DFT results

- zircon-type hafnium orthosilicate, Y-on-Hf substitution, in its lowest form at each charge: HSEsol (remark: not checked against measurements) (0/-) CTL above the VBM 0.27 eV, dε(0/-1)/dP, referenced to the VBM -4 meV/GPa, pressure coefficient of the (0/-1) transition level relative to the conduction band, as depth below the CBM 27 meV/GPa